- SrAg2PbS4 [I-42m], -0.75% uniaxial strain along [100]: DFT-PBEsol (remark: without LO-TO splitting) ω_max(Γ) 322 1/cm
- SrSiP [P4/nmm]: DFT-HSE06 (remark: without LO-TO splitting) ω_max(Γ) 544 1/cm
- YCu2Al3 [P6/mmm], +1.5% shear, axes [0001] and [11-20]: DFT-PBEsol (remark: without LO-TO splitting) ω_max(Γ) 472 1/cm
- CaCuIn2 [Cmcm]: DFT-r2SCAN (remark: without LO-TO splitting) ω_max(Γ) 185 1/cm
- ordered Sr0.5Ca0.5FBr [P-1]: SevenNet-0 (machine-learned potential) (remark: without LO-TO splitting) ω_max(Γ) 381 1/cm
- MgGa2SiN4 [I-42m], biaxially strained by -1.5% in the (001) plane: DFT-PBEsol (remark: without LO-TO splitting) ω_max(Γ) 805 1/cm
- Hf2VMo2 [R-3m], +3.6% strain along [11-20], no Poisson relaxation: DFT-PBEsol (remark: without LO-TO splitting) ω_max(Γ) 207 1/cm
- Ga2AlTe3 [C2/m], +2.4% uniaxial strain along [010], other dimensions held: rVV10 (remark: without LO-TO splitting) ω_max(Γ) 346 1/cm
- VWRhAg [Pmmm]: DFT-HSE06 (remark: without LO-TO splitting) ω_max(Γ) 247 1/cm
- hcp Cd, -2.25% strain along [11-20], no Poisson relaxation: DFT-PBEsol (remark: without LO-TO splitting) ω_max(Γ) 120 1/cm
- ZrTaP [P-62m]: MACE-MPA-0 (machine-learned potential) (remark: without LO-TO splitting) ω_max(Γ) 391 1/cm
- Pb4Zn2Se3Te3 [Cm], on the lattice of Pb4Cd2Se3Te3: SevenNet-l3i5 (machine-learned potential) (remark: without LO-TO splitting) ω_max(Γ) 210 1/cm
- MgAl2GeN4 [I-4]: PET-MAD-S 1.6 (machine-learned potential) (remark: without LO-TO splitting) ω_max(Γ) 728 1/cm
- YPdAg4 [R3m]: DFT-PBEsol (remark: without LO-TO splitting) ω_max(Γ) 281 1/cm
- Zr2VMo [Fm-3m]: DFT-PBEsol (remark: not the ground state; without LO-TO splitting) ω_max(Γ) 220 1/cm
- Ba2LiAuAs2 [P-6m2], biaxially strained by -1% in the (10-10) plane: DFT-r2SCAN (remark: without LO-TO splitting) ω_max(Γ) 352 1/cm